DFT results

- trigonal PbCd<sub>2</sub>SSe<sub>2</sub> (#164): PET-OMAD-S (machine-learned potential) (remark: without LO-TO splitting) top optical phonon 206 cm-1